{"compound": "tetragonal In1 Mg1 N1 Sc2", "space_group": "P4/mmm, #123", "system": "neutral indium vacancy (V(In)), 30 atoms/cell", "method": "HSE12s", "near-Fermi-level density of states (DOS, window half-width ≈ 0.4 eV) [states/eV per atom]": 0.307}